Computed values

Sc8MgC5 (C2/m) by r²SCAN -> absorptive part of the interband relative permittivity at 3 eV 8.5, absorptive part of the interband relative permittivity at 5 eV 6.1